Simulation summary

formula  space group  theory  volume [Å³ per atom]
Na3LaI3Br3  Cm  r²SCAN+rVV10  35.2